Computed values

Ni1 Pt1 Ru1 Ta1 (Pmmm) was studied in BEEF-vdW, where its DOS near E_F (about ±0.2 eV) equals 0.818 states/eV per atom and its avg. Fermi velocity v_F equals 2.677 10⁵ m/s. Ag2 Cu3 Sn1 (Amm2) was studied in DFT-PBEsol, where its DOS near E_F (about ±0.2 eV) equals 0.298 states/eV per atom. Within r2SCAN-L, Ba1 Bi1 Ca1 O6 Sn1 (F4̄3m) is found to have a DOS near E_F (about ±0.2 eV) of 0.113 states/eV per atom. Mg3 Tm1 (Pm3̄m) (on the lattice of TmIn3) was studied in PBEsol+U, where its DOS near E_F (about ±0.2 eV) equals 0.707 states/eV per atom, its avg. Fermi velocity v_F equals 5.919 10⁵ m/s, its spin polarization near the Fermi level equals 0.53 % and its maximum local spin moment equals 1.026 μB. Within rMS-RPBEl, B1 Fe1 Y1 (P4/nmm) is found to have a DOS near E_F (about ±0.2 eV) of 0.629 states/eV per atom, a spin polarization near the Fermi level of -22.93 % and a maximum local spin moment of 1.588 μB. Ag8 Ga1 (I4/mmm) (on the lattice of Ag8Pb) was studied in r2SCAN+SOC (remark: doubtful), where its DOS near E_F (about ±0.2 eV) equals 0.321 states/eV per atom. L21 Ni₂CuSn (+2% uniaxial strain along [110]) was studied in HSE03, where its DOS near E_F (about ±0.2 eV) equals 0.400 states/eV per atom, its avg. Fermi velocity v_F equals 8.389 10⁵ m/s, its strain energy equals 1.220 meV atom⁻¹ and its longitudinal stress in uniaxial tension (+) or compression (−) equals 1.196 GPa. Within OFR2, Fe1 Pd1 S2 (P6̄m2) is found to have a DOS near E_F (about ±0.2 eV) of 0.802 states/eV per atom, an avg. Fermi velocity v_F of 2.690 10⁵ m/s, a spin polarization near the Fermi level of -15.30 % and a maximum local spin moment of 1.763 μB.